When the (100) surface of BaAg2SiSe2Te2 (space group C2) (7.3 Å film) is calculated with HISS, the ionization potential is 6.12 eV.